Computed values

Al$_3$GaP$_2$Sb$_2$ (Cm, No. 8), +3% biaxial (001) strain at constant perpendicular cell length by r²SCAN -> calculated band-gap energy 0.54 eV
kawazulite (Bi$_2$Te$_2$Se), uniaxial strain ε = -0.75% along [1$\bar{1}$00] by r2SCAN+D3(BJ) -> calculated band-gap energy 0.57 eV; vs experimental value: Bi2Te2Se (R-3m): band gap 0.3 eV (n-type)
SnSr$_3$Se (Pm$\bar{3}$m, No. 221) by HSE12s -> calculated band-gap energy 0.31 eV
RuHf$_{11}$ (Immm, No. 71) by r²SCAN -> calculated band-gap energy 0.00 eV
WTe$_2$ (tungsten ditelluride) (P$\bar{6}$m2, No. 187) by r2SCAN+rVV10 -> calculated band-gap energy 1.07 eV; vs experimental value: WTe2 (1T', 6-layer polytype): band gap 0.06 eV (quantum spin Hall monolayer on bilayer graphene/6H-SiC, scanning tunneling spectroscopy)
Ta2Sn2S7Se (P3m1), +4.5% shear strain between [11-20] and [1-100] by rVV10 -> calculated band-gap energy 0.00 eV
HgZnMg$_2$SSe$_3$ (Pm, No. 6), under 4 GPa by r²SCAN -> calculated band-gap energy 1.49 eV
Pb$_6$S$_2$SeTe$_3$ (Pmmm, No. 47) by HSE -> calculated band-gap energy 0.43 eV